Simulation summary

[r2SCAN] Ba2N3Nb (space group C2/c), (010) surface, top layer 2 Ba, then 2 N, 2 Ba and 2 N, from the bulk band edges: electron affinity = -0.01 eV